SiOCH model surface of methylated a-SiO₂ (2.8 Si-CH₃/nm², 1.4 OH/nm²), reaction O-H* + Ta(NMe2)5 → O-Ta(NMe2)4* + HNMe2 (Ta(NMe2)5 = pentakis(dimethylamido)tantalum), lateral cell area 1.45 nm², under 10 Pa of gas by transition-state theory on optB88-vdW//r2SCAN+rVV10 (remark: r2SCAN+rVV10 missed its lab check on sticking probabilities; one patch of a glass that a learned potential made; the slab may have a lower form) => log10 of the reverse rate constant in s⁻¹ (250 °C) 8.6, log10 of the reaction probability per collision (250 °C) 0.0
hexagonal La₂Ni₂I [P-6m2], relaxed using the r2SCAN functional by DFT-PBEsol (remark: without dispersion, so weakly bound layers or chains may lie too far apart) => ballistic conductance per area (across the (0001) plane) 0.173 ×10¹⁵ S/m², ballistic conductance per area (across the (10-10) plane) 0.386 ×10¹⁵ S/m², ballistic conductance per area (across the (11-20) plane) 0.380 ×10¹⁵ S/m², ballistic conductance per area (across the (10-11) plane) 0.373 ×10¹⁵ S/m²
ion-pair production in the gas phase (e + SO₃ → SO₂⁺ + O⁻ + e) by CCSD(T)//ωB97X-D3(BJ) (remark: not checked against measurements) => thermochemical threshold energy at 0 K 14.34 eV
bare Ru(0001), butyltrihydroxysilane adsorbed, 1.01 nm² cell, gas at 10 Pa by transition-state theory on rev-vdW-DF2//r2SCAN+rVV10 (remark: this method missed its lab check on desorption) => log10 of the equilibrium fractional coverage by the intact molecule, ignoring reactions (250 °C) -2.6
orthorhombic TiSi [Pnma], isolated 0.75 nm thick (001) slab, 12 layers of atoms, each face ending in silicon and titanium, cut 1.13 Å above the Si/Ti layer beneath by RPBE on rescaled r2SCAN geometries (remark: not checked against measurements) => excess energy over the bulk crystal (0 K) 0.430 eV/atom, excess energy per nominal surface area (0 K) 1.71 J/m²
the gas-phase ion-pair formation e⁻ + CF3NO → CF2NO⁺ (much stretched) + F⁻ + e⁻, parent molecule: trifluoronitrosomethane by ωB97M-V//ωB97X-D3(BJ) (remark: not checked against measurements; a ground state's spin is unsure; DFT may falsely share the charge between the ion's pieces) => thermochemical threshold energy at 0 K 10.50 eV
isolated system of one neutral arsenic atom and one neutral krypton atom, lowest electronic state found, relative to the separated-atom limit by scalar-relativistic CCSD(T) (remark: not checked against measurements) => interaction energy (0.6 Å apart) 1081.4 eV, interaction energy (0.7 Å apart) 601.5 eV, interaction energy (0.8 Å apart) 357.4 eV, interaction energy (0.9 Å apart) 226.0 eV, interaction energy (1 Å apart) 149.3 eV, interaction energy (1.1 Å apart) 100.8 eV
T-phase (P42/nmc) ZrO₂ (100) film with 8 layers of metal ions and vacuum on both sides, indexing cell 3.6 Å × 3.6 Å × 5.2 Å, H₂O uptake of 4 per 37 Å² per side by r2SCAN+rVV10 (remark: not checked against measurements) => mean cation Bader charge in cation layer 1 (counted from the surface, mean of both faces) 2.68 e, mean cation Bader charge in cation layer 2 (counted from the surface, mean of both faces) 2.70 e, mean cation Bader charge in cation layer 3 (counted from the surface, mean of both faces) 2.69 e, mean cation Bader charge in cation layer 4 (counted from the surface, mean of both faces) 2.69 e